Within r2SCAN+D3(BJ)-ATM, intermetallic Ca3Mg3In2Ga in P-62m (remark: doubtful) is found to have a density of states within about 0.2 eV of the Fermi level of 0.484 states/eV per atom.
Within r²SCAN, Ni2LaSbN(1 0 0) surface in Cmcm (3.8 Å film) is found to have a density of states within about 0.2 eV of the Fermi level of 0.539 states/eV per atom.
intermetallic Au3Ag3Al2(10-10) surface in P-62m (12.5 Å film) was studied in LDA, where its density of states within about 0.2 eV of the Fermi level equals 0.291 states/eV per atom.
Within EV93, the (100) surface of ZrNi5B2 in Immm (8.4 Å film) is found to have a density of states within about 0.2 eV of the Fermi level of 0.529 states/eV per atom.
The (101) surface of MgSc4Al5 in P4/mmm (12.5 Å film) was studied in HSEsol, where its density of states within about 0.2 eV of the Fermi level equals 0.452 states/eV per atom.
Within HSE06, intermetallic TaRhNiCu(1 0 0) surface in I-4m2 (3.8 Å film) is found to have a density of states within about 0.2 eV of the Fermi level of 0.614 states/eV per atom.
Within r2SCAN+D3(BJ), an ultrathin sheet of TaHf2S5Te in Cm (1 layer) is found to have a density of states within about 0.2 eV of the Fermi level of 0.338 states/eV per atom.
Within r²SCAN, the strontium ruthenium germanide SrRuGe3 in P6_3/mmc (remark: doubtful) is found to have a density of states within about 0.2 eV of the Fermi level of 0.322 states/eV per atom.
Within optB88-vdW, intermetallic TiPd2In in Fm-3m is found to have a density of states within about 0.2 eV of the Fermi level of 0.870 states/eV per atom and a mean Fermi velocity of 2.984 10⁵ m/s.
Within HSE06, intermetallic Sr4Pt2Au(10-11) surface in R-3m (8.8 Å film) is found to have a density of states within about 0.2 eV of the Fermi level of 0.539 states/eV per atom.
Within PBEsol, the (10-10) facet of zirconium palladium antimonide ZrPd2Sb in P6_3/mmc (7.7 Å film) is found to have a density of states within about 0.2 eV of the Fermi level of 0.536 states/eV per atom.
The (110) surface of CaMgAu2 in P4/mmm (12.1 Å film) was studied in TM (remark: doubtful), where its density of states within about 0.2 eV of the Fermi level equals 0.512 states/eV per atom.